First-principles data

| Formula | System | Method | Effective coordination number of Al | Mean bond length of Al [Å] | Effective coordination number of Ta | Mean bond length of Ta [Å] | Effective coordination number of Ca | Mean bond length of Ca [Å] |
|---|---|---|---|---|---|---|---|---|
| ZB AlN containing 25% calcium and 12.5% tantalum (cation basis) | relaxed lattice parameters and positions (zero stress), one Al30Ca12Ta6N48 SQS, no configurational averaging | r2SCAN+rVV10 | 3.8 | 1.905 | 3.9 | 1.955 | 3.9 | 2.305 |